Calculated properties

AM05 predicts that Al₇CoTi₄ (Imm2, orthorhombic) (under biaxial strain of -3% in the (001) plane) has a density of states within about 0.4 eV of the Fermi energy of 0.560 states/eV per atom, an E_strain of 22.22 meV atom⁻¹ and a mean in-plane normal stress in the tension-positive convention of -8.584 GPa.
PBE+D3(BJ) predicts that LaIBr (P6₃mc, hexagonal) (remark: doubtful) has a density of states within about 0.4 eV of the Fermi energy of 0.876 states/eV per atom.
PBE gives NiSrBaAsO₆ (P4/nmm, tetragonal) (remark: doubtful) a density of states within about 0.4 eV of the Fermi energy of 0.377 states/eV per atom.
PBEsol predicts that Co₂Ti₂GeSi (P-6, hexagonal) ([0001] axis strained uniaxially by +3%) has a density of states within about 0.4 eV of the Fermi energy of 0.734 states/eV per atom, an E_strain of 6.739 meV atom⁻¹ and a σ (uniaxial, tension positive) of 5.952 GPa.
PBEsol predicts that La3FeAl2O9 (P4/mmm) has a density of states within about 0.4 eV of the Fermi energy of 0.184 states/eV per atom, a DOS spin polarization near EF of -58.85 % and a maximum spin magnetic moment on a single atom of 1.949 μ_B.
SCAN gives Sb₈Se₃Te (P3m1, trigonal) (remark: doubtful) a density of states within about 0.4 eV of the Fermi energy of 0.429 states/eV per atom.
PBE predicts that Pd₂TeSe₃ (P2₁, monoclinic) ([001] axis strained uniaxially by +1%) has a density of states within about 0.4 eV of the Fermi energy of 0.563 states/eV per atom.
PBE gives FeGeO3 (C2/c) (+1.5% biaxial strain in the (001) plane) a density of states within about 0.4 eV of the Fermi energy of 0.164 states/eV per atom, a DOS spin polarization near EF of -97.11 %, a maximum spin magnetic moment on a single atom of 3.344 μ_B, an E_strain of 1.767 meV atom⁻¹ and a mean in-plane normal stress in the tension-positive convention of 1.513 GPa.